At the r²SCAN level, a (110)-oriented O10Sn2Ti3 surface in Cmm2 shows a surface energy of 1.11 J/m^2.

At the r2SCAN+rVV10 level, Bi2In2Se5 in P3m1 shows a rigidity modulus of 17 GPa and a Young's modulus E of 43 GPa.

At the Boltzmann equation in r2SCAN+U, with Ra's mass set to 87.6 level, Cu2O3Ra in Cmmm (temperature: 300, mass of: Ra, mass: 87.6) shows a mean relative phonon linewidth at 300 K (BTE, r2SCAN+U, one element's mass changed) of 2.45 %, a coherence fraction κC/κL at 300 K (r2SCAN+U, BTE, one element's mass changed) of 3.71 %, a proportion of heat-carrying phonon scattering caused by 4-phonon interactions at 300 K (Peierls-Boltzmann equation, r2SCAN with a Hubbard U correction, one element assigned a different mass) of 8.2 % and a Λ50 at 300 K (phonon BTE, r2SCAN+U, mass of one element changed) of 17.7 nm.

At the r²SCAN level, Mg4Zr3 in R-3m shows a magnetic moment of 0.00 μB per atom.

At the r2SCAN+rVV10 level, Ag2MgSiS4 in I-42m shows an enthalpy of formation of -0.75 eV/atom.

At the r²SCAN level, SmZn2 in Imma shows a r2SCAN plasma frequency of 3.89 eV, a ρ(300 K) for 8 nm × 8 nm wire from r2SCAN of 62.3 μΩ·cm, a phonon contribution to the resistivity at 77 K (Ziman formula, r2SCAN meta-GGA) of 11.51 μΩ·cm, a τ_Drude (300 K, r2SCAN) of 5.7 fs, a r2SCAN relative temperature coefficient of the electron-phonon resistivity, d(ln ρ)/dT, at 300 K of 0.346 % per K and a ratio of the largest to the smallest principal resistivity calculated with r2SCAN of 1.53.

At the r²SCAN level, Be2La2O5 in C2/c shows a rigidity modulus of 82 GPa and a Young's modulus E of 210 GPa.

At the r²SCAN level, CeLiO4Ti in P4/nmm (remark: the magnetic order is undecided) shows a magnetic moment of 0.13 μB per atom.